An O atom (bonded to 2 In and 2 Zn; 2.80 Å from the defect) at an O vacancy holding two H (charge 0; as two H on metals; the missing O was bonded to 2 In, 1 Ga and 1 Zn; nearest metals In at 2.0 Å, Ga at 2.3 Å, In at 2.5 Å, Zn at 2.5 Å and Zn at 3.4 Å) in amorphous InGaZnO4 of low density (4.75 g/cm³) was studied in HSE06 on r2SCAN geometries (remark: such values missed their lab check; a learned potential made the glass; the sign means little, as η is near 1), where its ¹⁷O QCC (C_Q) equals -2.23 MHz.